Simulation summary

* amorphous In-Ga oxide (In:Ga = 1:5), Ga atom (bonded to 4 O; 2.75 Å from the defect) at interstitial H (charge +1; as a hydroxyl; nearest metals Ga at 2.4 Å, Ga at 2.5 Å, Ga at 2.7 Å, Ga at 2.7 Å and In at 3.5 Å): r2SCAN (remark: not checked against measurements; a learned potential made the glass; includes a lasting rearrangement of the glass; without the cell's charged background, about 0.2 eV higher per unit of positive charge; with the core hole its sign may differ) initial-state Ga 1s binding energy relative to the average for gallium in the defect-free film -0.52 eV, initial-state ΔBE(Ga 1s) vs. the same atom without the defect 0.14 eV